DFT results

crystal & symmetry & system & method & remark & result \\
\hline
the gas-phase reaction IrH(PF3)4 → IrH(PF3)3 + PF3 & - & - & rev-vdW-DF2//PBE0-D3(BJ) & not checked against measurements & molar enthalpy of reaction at 298 K 140.0 kJ/mol \\
gas-phase ion-pair formation e⁻ + AsPhCl2 → AsCl2⁻ + Ph⁺ + e⁻ & - & - & ωB97M-V//ωB97X-D3(BJ) & not checked against measurements; a ground state's spin is unsure & thermochemical onset at 0 K 9.41 eV \\
wz-GaN with a cation-site Gd concentration of 41.7% & - & 0 GPa, Ga$_{28}$Gd$_{20}$N$_{48}$ quasirandom supercell, single configuration & DFT (r2SCAN) & not checked against measurements & static k value perpendicular to the c-axis at fixed strain 12.82; static relative permittivity ε$_{r}$ along c at constant strain 15.23 \\
diamond-cubic Ge & - & interstitial F adjacent to interstitial O, at the measured lattice, charge -1, atom: F with 4 Ge at 2.13 to 2.72 Å and 1 O at 2.63 Å, part of the defect & r2SCAN ΔSCF & such values missed their lab check, which had only other elements; one k-point can split like atoms by about 0.3 eV & F 1s XPS chemical shift vs. interstitial F (q = -1) 0.33 eV; initial-state component of the F 1s XPS chemical shift, referenced to the fluorine interstitial in the -1 charge state 0.20 eV; final-state component of the F 1s CLS (vs. F_i with q = -1) 0.13 eV \\
a-InGaZnO (In:Ga:Zn = 3:2:1) & - & H atom (of a hydroxyl; nearest O at 0.985 and 1.79 Å; its O has In at 2.09 Å (which has 5 O), In at 2.19 Å (6 O)) at interstitial H (charge +1; as a hydroxyl; nearest metals In at 2.5 Å, In at 2.7 Å, In at 2.7 Å, In at 2.9 Å and Ga at 2.9 Å) & LAK on r2SCAN geometries & such values missed their lab check, which had only other elements; a learned potential made the glass & ²H quadrupolar coupling constant (C_Q) 0.233 MHz; electric field gradient asymmetry parameter 0.05 \\
reaction Mo((CH3)3CN)2(N(CH3)2)2* → Mo((CH3)3CN)2(N(CH3)2)* + N(CH3)2* on Mo(110) precovered with 3.4 C2H5 per nm² & - & simulation cell of 1.75 nm² in the surface plane & harmonic transition-state theory on RPBE//rev-vdW-DF2 & the barrier may be too high, as the path starts above the reactants' lowest state; may be too fast, as any rise to the separated fragments isn't counted & log10 of the reactive uptake coefficient at 300 °C, excluding site blocking by the layer -38.7 \\
Cl_S + V_S pair on opposite faces of a free-standing 2H-WS$_{2}$ monolayer & - & - & hybrid DFT (HSE06) & a lower bound, as the guest's own compounds aren't counted; not checked against measurements & neutral defect formation energy (W-rich, Cl from Cl$_{2}$ gas) 1.48 eV; neutral defect formation energy (S-rich, Cl from Cl$_{2}$ gas) 4.23 eV \\
amorphous In-Ga-Zn oxide (In:Ga:Zn = 2:1:1) & - & O atom (neighbours Zn at 1.99 Å (which has 4 O), In at 2.08 Å (5 O), In at 2.08 Å (5 O); 2.75 Å from the defect) at an O vacancy (charge 0; the missing O was bonded to 1 In and 2 Ga; nearest metals Ga at 1.6 Å, Ga at 1.6 Å, In at 2.1 Å, Zn at 3.2 Å and In at 3.2 Å) & DFT (r2SCAN) & not checked against measurements; a learned potential made the glass; with the core hole its sign may differ & initial-state O 1s core-level binding energy shift relative to the O average in the defect-free film 0.20 eV; O 1s binding energy shift in the initial-state approximation, relative to the same atom without the defect 0.24 eV \\
wurtzite GaN & P63mc & Cl on N's site, in its lowest form at each charge & hybrid DFT (HSE06) & not checked against measurements & variation in defect formation energy with Fermi level at the top of the valence band, charge state +2, isotropic volume change of -1.5% 272 meV; variation in defect formation energy with Fermi level at the top of the valence band, charge state +2, isotropic volume change of +1.5% -265 meV; E$_{form}$(ε$_{biax}$ = -2%) − E$_{form}$(ε$_{biax}$ = 0), (001) plane, q = +2, E$_{F}$ = E$_{V}$ 688 meV; E$_{form}$(ε$_{biax}$ = +2%) − E$_{form}$(ε$_{biax}$ = 0), (001) plane, q = +2, E$_{F}$ = E$_{V}$ -398 meV; change in defect formation energy at -1% strain under uniaxial stress along [100], charge state +2, Fermi level at the VBM 189 meV; change in defect formation energy at +1% strain under uniaxial stress along [100], charge state +2, Fermi level at the VBM -44 meV \\
PbZrO3 & Pbam & Be on Pb's site, on the 4g site with 4 O neighbours at a mean 2.50 Å & r2SCAN with HSE06 band edges & a charge may not be stable; a lower state may be missing; may be too deep; the host's gap is unsure; the carriers probably lie mostly on the host's atoms & transition level (0/2-) above E$_{v}$ 3.71 eV; transition level (0/2-) below E$_{c}$ 0.15 eV \\
breakup of free Ni(CO)$_{3}$(OH$_{2}$)⁻ (a cluster of weakly interacting fragments) into the Ni(CO)$_{3}$⁻ anion and neutral H$_{2}$O & - & - & ωB97M-V//ωB97X-D3(BJ) & not checked against measurements & dissociation energy at 0 K 0.37 eV \\
substitutional P on Ti sites at the (113) twin boundary in C54 TiSi$_{2}$ & - & 1.4 nm⁻² solute, setting a < b < c & DFT (r2SCAN) & not checked against measurements & ΔE$_{seg}$, most stable site, referenced to the like site in bulk TiSi$_{2}$ (negative for binding) -2.46 eV \\
LaAlO$_{3}$ (perovskite) & - & (111)-oriented film under -2% biaxial strain, space group C2/m, pseudocubic setting with a ≤ b ≤ c & r2SCAN+rVV10 & not checked against measurements; its symmetry isn't settled & cell parameter a 3.738 Å; b-axis length 3.746 Å; lattice parameter c 3.747 Å; V$_{cell}$/Z 52.42 Å³; average inter-octahedral bond angle at the shared anions 172.0 deg; max(abs(α − 90°), abs(β − 90°), abs(γ − 90°)) 1.2 deg \\
regular indium-oxygen bond near the interface of amorphous Al$_{2}$O$_{3}$ on amorphous InGaZnO$_{4}$ & - & 3.3 Å into the amorphous InGaZnO4 from interface 2, total charge 0, reaction: In-O + H2 → In-H + H-O & RPBE & one path at one site in one model; may include a change elsewhere in the stack; not checked against measurements & E$_{a}$,fwd 1.01 eV \\
OH-terminated amorphous Ta$_{2}$O$_{5}$ (4.7 OH nm⁻²) & - & reaction O-H* + Ru(EtCp)2 → O-Ru(EtCp)* + EtCpH (Ru(EtCp)2 = bis(ethylcyclopentadienyl)ruthenium) at a full inhibitor layer of bis(dimethylamino)dimethylsilane (bound by SiMe2(NMe2)2 + H* → SiC4H12N* + C2H7N; 3.1 per nm²), less one molecule per cell,, 1.27 nm² supercell, gas pressure 10 Pa & transition-state theory on rev-vdW-DF2//r2SCAN+rVV10 & not checked against measurements; no saddle was found; one patch of a glass that a learned potential made; the products lie above the transition state; the slab has a lower form; with estimated vibrations & log10 of the fraction of impinging molecules that react at 250 °C -20.3 \\
Si$_{3}$H$_{8}$(ads) → SiH$_{3}$SiHSiH$_{3}$(ads) + H(ads) on Si-terminated RhSi(011) (MnP type, axes b < a < c) & - & - & harmonic transition-state theory on r2SCAN+rVV10//rev-vdW-DF2 & the same calculation in rev-vdW-DF2 missed its lab check on barriers; it probably has a faster way to split & decadic logarithm of the forward rate coefficient in s⁻¹ at 200 °C 4.2; decadic logarithm of the forward rate coefficient in s⁻¹ at 300 °C 6.2; decadic logarithm of the forward rate coefficient in s⁻¹ at 400 °C 7.6; log₁₀ of the surface reaction probability per collision from the gas phase at 300 °C -1.0 \\
reaction Cu(CH3)* + H* → Cu* + CH4* on Al-terminated θ-CuAl2(001) & - & - & optB88-vdW//rev-vdW-DF2 & the same calculation in rev-vdW-DF2 missed its lab check; the saddle is only one stage's, and another may be higher; a lower minimum lies just before the saddle; DFT didn't follow the whole path & E$_{act}$ vs. separately adsorbed reactants 0.83 eV \\
isolated neutral La–Hg diatomic system & - & pair potential normalized to the Coulomb repulsion of the bare nuclei, lowest electronic state obtained & scalar-relativistic r2SCAN & not checked against measurements; r2SCAN's free La atom has a configuration that isn't the lowest in CCSD(T) & screening function χ at an internuclear separation of 1.2 Å 0.00269; screening function χ at an internuclear separation of 1.3 Å 0.00192; screening function χ at an internuclear separation of 1.4 Å 0.00138; screening function χ at an internuclear separation of 1.5 Å 0.00101; screening function χ at an internuclear separation of 1.6 Å 0.000738; screening function χ at an internuclear separation of 1.8 Å 0.000394 \\
monoclinic HfO$_{2}$ & P2$_{1}$/c & interstitial Fe & r2SCAN with HSE06 band edges & a lower state may be missing; less sure for a partly filled d or f shell; the host's gap may be too narrow & triple donor level (3+/2+) above E$_{v}$ 1.98 eV; triple donor level (3+/2+) below E$_{c}$ 3.70 eV; double donor level (2+/+) above E$_{v}$ 3.27 eV; double donor level (2+/+) below E$_{c}$ 2.42 eV; donor level (+/0) above E$_{v}$ 4.28 eV; donor ionization energy (+/0) 1.41 eV \\
amorphous In-Ga-Zn oxide (In:Ga:Zn = 3:1:1) & - & O atom (bonded to 2 Ga and 1 Zn; 3.70 Å from the defect) at interstitial H (charge -1; as a hydroxyl; nearest metals Ga at 2.5 Å, In at 2.7 Å, In at 3.0 Å, In at 3.0 Å and In at 3.3 Å) & LAK on r2SCAN geometries & such values missed their lab check; a learned potential made the glass; it may ionize in a larger cell; metals trap two of the electrons, and in HSE06 such forms are almost never as stable as charge +1; includes a lasting rearrangement of the glass & ¹⁷O quadrupole coupling C_Q (eQV_zz/h) 4.57 MHz \\
clean Cu(100) surface after uptake of 23.7 O atoms/nm² & - & removal of one surface atom as Cu(g), lateral cell area of 1.01 nm² & r2SCAN+rVV10 & not checked against measurements; a rebuilt layer, which a real surface needn't reach; an upper bound; its electronic state is in doubt; r2SCAN+rVV10's magnetism here may be an artefact & energy cost of removal at the easiest site found, with any ligands abstracted from the surface 4.42 eV \\
InGaZnO4 & P2/m & Cr on Ga's site, Ga and Zn ordered in rows, charge +1, spin 1, about Cs symmetry, nucleus: O with 1 Cr at 1.90 Å and 3 In at 2.23 to 2.27 Å, 1.9 Å from the atom with the most spin & hybrid DFT (HSE06) & - & net p-electron spin within the atom's projector augmented-wave sphere 0.004 electrons \\
a-InGaZnO (In:Ga:Zn = 1:1:2) & - & O atom (bonded to 1 In, 1 Ga and 2 Zn; 2.77 Å from the defect) at an O vacancy (charge 0; the missing O was bonded to 1 In and 3 Zn; nearest metals In at 1.6 Å, Zn at 1.8 Å, Zn at 2.3 Å, Zn at 2.4 Å and Ga at 3.6 Å) & DFT (r2SCAN) & not checked against measurements; a learned potential made the glass; with the core hole its sign may differ & initial-state O 1s core-level binding energy shift relative to the O average in the defect-free film 0.49 eV; O 1s binding energy shift in the initial-state approximation, relative to the same atom without the defect 0.35 eV \\
CaPt2Ge2 & P4/nmm & - & r2SCAN + spin-orbit coupling & not checked against measurements; the lattice has imaginary phonons at 295 K in one or more functionals & spin-summed Fermi surface area 20.8 Å⁻²; average carrier speed at the Fermi level 6.00 ×10⁵ m/s; g(E$_{F}$), electronic density of states per atom at the Fermi level 0.419 states/(eV atom) \\
zirconium-doped HfO$_{2}$ in the polar Pca2_1 phase, Zr on 75% of cation sites & - & 0 GPa, Zr$_{24}$Hf$_{8}$O$_{64}$ quasirandom supercell, single configuration & DFT-LDA & - & ⟨ε^S⟩, static relative permittivity 23.6; long-axis (a) static dielectric constant, strain-clamped 20.7; low-frequency dielectric constant along [010], clamped cell 26.0; ε$_{33}$^S (static, polar axis c) 24.2 \\
Nd-doped anatase TiO$_{2}$ with 2 Nd substituting for Ti and 1 oxygen vacancy per 8 formula units & - & lowest-energy arrangement identified, zero stress, space group P1, ideal anatase setting with a ≤ b, monodomain, clamped (constant-strain) response at 0 K & DFT (PBEsol) & the same calculation in r2SCAN+rVV10 missed its lab check; the anatase cell is probably only metastable; the anatase cell is partly reconstructed & min. principal dielectric constant (static) 14.4; second-largest eigenvalue of the total (electronic + ionic) dielectric tensor 16.8; maximum static dielectric eigenvalue ε$_{max}$ 25.2 \\
α-AlF$_{3}$ & - & Cd-on-Al substitution & DFT (r2SCAN) & this charge state isn't settled & distance between Cd and its nearest neighbor F in the 0 charge state 2.01 Å; cadmium displacement from the lattice site in the 0 charge state 0.00 Å; distance between Cd and its nearest neighbor F in the -1 charge state 2.14 Å; cadmium displacement from the lattice site in the -1 charge state 0.00 Å \\
homolytic cleavage of the N–Cl bond in gaseous NCl & - & - & r2SCAN-D4//ωB97X-D3(BJ) & not checked against measurements & dissociation energy at 0 K 3.02 eV \\
wurtzite ZnO & - & As-on-Zn substitution, charge +2, spin 1/2, about C3v symmetry, nucleus: Zn with 4 O at 1.96 to 1.99 Å, 5.63 Å from the atom with the most spin, mean of 3 alike & PBEsol on HSE06 geometries & this charge is never the stable one & atomic spin population (Voronoi partitioning) 0.001 electrons \\
otherwise H-terminated GaN(0001) with one In atom substituted at the nearest equivalent top-layer site not bonded to the reaction site & - & reaction NH2* + H* → NH3(g) (recombinative desorption) at two neighbouring top atoms (Ga-NH2 and Ga-H), 75% H coverage of the top-layer atoms, lateral cell area 1.05 nm² & transition-state theory on rev-vdW-DF2//r2SCAN+rVV10 & r2SCAN+rVV10 missed its lab check on barriers; the products lie above the transition state & log10 of the rate constant in s⁻¹ at 700 °C 6.7; log10 of the rate constant in s⁻¹ at 900 °C 7.7; log10 of the rate constant in s⁻¹ at 1100 °C 8.4 \\
diamond (C) & - & substitutional vanadium, charge state -1, 2 unpaired electrons & hybrid DFT (HSE06) & from a small supercell, whose images affect the defect strongly & distance between V and its 4 nearest C neighbours 1.80 Å; radial force constant k$_{r}$ between V and each of its 4 nearest C neighbours 29.9 eV/Å² \\
one phosphorus atom incorporated on the tantalum sublattice of TaSi$_{2}$ at 3.3 Å below the silicon-terminated (10-12) face & - & structural relaxation displaces phosphorus from the site & BEEF-vdW on rescaled rev-vdW-DF2 geometries & the same calculation in rev-vdW-DF2 missed its lab check on pure metals; metastable, as a structure with a displaced host atom lies lower & ΔE$_{sub}$ (P from PH$_{3}$(g) − 3/2 H$_{2}$(g), Ta to Ta(s)) 3.29 eV \\